Computed values

## near-interfacial V_O defect with one F atom added, a-HfO₂ on a-In₃GaZn₂O₈, depth in a-In₃GaZn₂O₈ = 0.5 Å, relative to interface 1
HSE06 results
remark: one site in one model; not checked against measurements
binding energy (positive if bound) relative to a free F atom (charge +1 before and after): 6.18 eV
binding energy (positive if bound) relative to a free F atom (Fermi level at the CBM of amorphous In3GaZn2O8): 5.07 eV

## AlH(N(CH3)2)2 adsorbed on Al-terminated γ-TiAl(110)
r2SCAN+rVV10//rev-vdW-DF2 results
remark: the same calculation in rev-vdW-DF2 missed its lab check on binding energies; the slab's lower magnetic state isn't used
harmonic free energy of adsorption at 10 Pa (200 °C): -1.58 eV
harmonic free energy of adsorption at 10 Pa (300 °C): -1.27 eV
harmonic free energy of adsorption at 10 Pa (400 °C): -0.95 eV

## amorphous In-Ga-Zn-O (In:Ga:Zn = 2:3:1), O atom (bonded to 2 Ga and 1 Zn at 1.83 to 2.06 Å), defect-free, melt-quenched sample 1
r2SCAN with semicore states results
remark: such values missed their lab check; a learned potential made the glass
quadrupole coupling C_Q of ¹⁷O: 5.56 MHz

## loss of neutral CO from RuH(CO)⁻ to form RuH⁻ in the gas phase
ωB97M-V//ωB97X-D3(BJ) results
remark: not checked against measurements; a ground state's spin is unsure; spin-contaminated
dissociation energy at 0 K: 2.31 eV